Si vacancy with added 4 H near the interface of HfO2/SiO2 on Si(001), 3.0 Å below the upper SiO₂/Si(001) interface (interface 1), in the Si
functional: r2SCAN
remark: one site in one model; a nearby site is lower; a lower state of another sort isn't counted; not checked against measurements
Eb relative to 4 free H atoms (positive if bound), at fixed charge q = 0: 12.56 eV
binding energy relative to 4 atomic H (positive if bound), EF = 0 at the Si VBM: 12.51 eV
binding energy of 4 H atoms with respect to free atoms, positive for bound, Fermi level at the middle of the Si band gap: 12.53 eV